Computed values

ZnScSe2 (space group R-3m) was studied in HSE06, where its formation energy from the elements equals -1.14 eV atom⁻¹.
IrInO4 (space group P21/c) was studied in r2SCAN, where its formation energy from the elements equals -1.21 eV atom⁻¹.